Simulation summary

formula; case; functional; surface energy per unit area [J m-2]
(110)-oriented L21 TmPd2Sn surface; 4.7 Å slab; PET-OMat-S (machine-learned potential); 0.9